[DFT-HSE06] Nb₂W₅C₇ (P-6m2), B_C center (site 2 of 4), 4.76% B-doped: electronic DOS in a window of about ±0.4 eV centered on the Fermi energy = 0.310 states/eV per atom
[DFT (LDA)] Y₂Sc₂In₂O (I4/mmm), W_Sc center, 10% W-doped (remark: doubtful: the average over energy may be far from the value at the Fermi level itself, and can even change the other way): electronic DOS in a window of about ±0.4 eV centered on the Fermi energy = 0.608 states/eV per atom
[AM05] W₂RuCuAl₄ (Pmm2): electronic DOS in a window of about ±0.4 eV centered on the Fermi energy = 0.540 states/eV per atom
[DFT-r2SCAN] Ta₈Al (C2/m): electronic DOS in a window of about ±0.4 eV centered on the Fermi energy = 0.914 states/eV per atom
[DFT-r2SCAN] MgAg5Ga6 (C2/m): electronic DOS in a window of about ±0.4 eV centered on the Fermi energy = 0.318 states/eV per atom
[r²SCAN+SOC] TiV2Ir (P42/mmc), neutral V-on-Ir antisite, 32-atom cell: electronic DOS in a window of about ±0.4 eV centered on the Fermi energy = 0.860 states/eV per atom
[optB86b-vdW] FeCo2Ga (Fm-3m): electronic DOS in a window of about ±0.4 eV centered on the Fermi energy = 0.532 states/eV per atom, spin polarization around the Fermi energy = -18.56 %, largest atomic spin magnetic moment = 2.714 μ_B
[DFT-r2SCAN] ScRh6As4 (P-6m2), Sb substituting for As (9-fold site), 1 in 12: electronic DOS in a window of about ±0.4 eV centered on the Fermi energy = 0.512 states/eV per atom
[SCAN+rVV10] V₂Pd₃ (I4/mmm), Pt_Pd center (next to 4 Pd and 8 V), 1 in every 15 substituted: electronic DOS in a window of about ±0.4 eV centered on the Fermi energy = 0.884 states/eV per atom
[HISS] Sc₈P₃S₄O (R-3m), As_P center, 1 in every 6 substituted: electronic DOS in a window of about ±0.4 eV centered on the Fermi energy = 0.309 states/eV per atom
[DFT-PBEsol] PdBiS (P2₁3), Cl_S center, 1 in every 8 substituted: electronic DOS in a window of about ±0.4 eV centered on the Fermi energy = 0.355 states/eV per atom
[HISS] Bi4As3 (R-3m), neutral As interstitial, 28-atom cell: electronic DOS in a window of about ±0.4 eV centered on the Fermi energy = 0.436 states/eV per atom
[GAM] AgCu₃ (C2/m), Pd_Cu center (next to 4 Ag and 8 Cu), 8.33% Pd-doped: electronic DOS in a window of about ±0.4 eV centered on the Fermi energy = 0.281 states/eV per atom
[OFR2] NbMoNi₂Al₄ (P-4m2), neutral Va_Mo center, 32-atom supercell: electronic DOS in a window of about ±0.4 eV centered on the Fermi energy = 0.822 states/eV per atom
[DFT-PBEsol] ordered AlP₀.₅As₀.₅ (R-3m), neutral Va_As center, 32-atom supercell: electronic DOS in a window of about ±0.4 eV centered on the Fermi energy = 0.244 states/eV per atom
[DFT-r2SCAN] Ca₅Ge₃O (Fmmm), In_Ge center (site 3 of 3), 1 in every 12 substituted: electronic DOS in a window of about ±0.4 eV centered on the Fermi energy = 0.489 states/eV per atom
[DFT-PBEsol] LaCoPdSb₂ (Cmme), Ni_Co center, 1 in every 6 substituted: electronic DOS in a window of about ±0.4 eV centered on the Fermi energy = 0.502 states/eV per atom
[AM05] Nb₃S₄ (P6₃/m), La_Nb center, 16.7% La-doped: electronic DOS in a window of about ±0.4 eV centered on the Fermi energy = 0.450 states/eV per atom
[DFT (LDA)] MgAu8Ga2 (P-1), neutral Au vacancy (site 1 of 4), 33-atom cell: electronic DOS in a window of about ±0.4 eV centered on the Fermi energy = 0.266 states/eV per atom
[MS0] A15 Cr₃Pt (Pm-3n): electronic DOS in a window of about ±0.4 eV centered on the Fermi energy = 1.307 states/eV per atom
[r²SCAN+SOC] Ag₃In (P6₃/mmc), Pb_In center, 1 in every 6 substituted: electronic DOS in a window of about ±0.4 eV centered on the Fermi energy = 0.303 states/eV per atom
[DFT-HSE06] W₂Ru₃Ir₃ (Pm): electronic DOS in a window of about ±0.4 eV centered on the Fermi energy = 0.325 states/eV per atom
[DFT-PBEsol] CoIr₃ (Pm-3m): electronic DOS in a window of about ±0.4 eV centered on the Fermi energy = 1.381 states/eV per atom
[DFT-PBEsol] Sr₂PdAg (P2₁/m), neutral Va_Pd center, 32-atom supercell: electronic DOS in a window of about ±0.4 eV centered on the Fermi energy = 0.501 states/eV per atom
[DFT (LDA)] MnFe₂ZnN (P4/mmm), neutral Fe_Zn center, 30-atom supercell: electronic DOS in a window of about ±0.4 eV centered on the Fermi energy = 1.119 states/eV per atom, spin polarization around the Fermi energy = -23.90 %, total magnetization of the cell = 37.85 μ_B, largest atomic spin magnetic moment = 2.997 μ_B
[DFT-HSE06] Ti₅GeSb₂ (I4/mcm): electronic DOS in a window of about ±0.4 eV centered on the Fermi energy = 0.571 states/eV per atom
[DFT-HSE06] Ca3N (P63/mcm): electronic DOS in a window of about ±0.4 eV centered on the Fermi energy = 0.394 states/eV per atom
[vdW-DF-C09] SrMgAlSn₂ (I-4m2): electronic DOS in a window of about ±0.4 eV centered on the Fermi energy = 0.351 states/eV per atom
[DFT-HSE06] ScNi₂Au (P4/mmm), neutral Sc_Au center, 32-atom supercell: electronic DOS in a window of about ±0.4 eV centered on the Fermi energy = 0.262 states/eV per atom
[DFT-r2SCAN] Ba₅TaN₄F₂ (Amm2), neutral Va_Ba center (4-fold site), 36-atom supercell: electronic DOS in a window of about ±0.4 eV centered on the Fermi energy = 0.130 states/eV per atom
[HISS] In6Se3S5 (R3m), P substituting for S (site 1 of 3), 1 in 10: electronic DOS in a window of about ±0.4 eV centered on the Fermi energy = 0.123 states/eV per atom
[DFT-PBEsol] Ta₄Nb₅ (P-3m1), Hf_Ta center (next to 8 Nb), 1 in every 16 substituted: electronic DOS in a window of about ±0.4 eV centered on the Fermi energy = 1.372 states/eV per atom